{"formula": "FeMnN₃Si", "sg": "Cc", "xc": "r²SCAN", "maximum local magnetic moment [Bohr magnetons]": 3.59}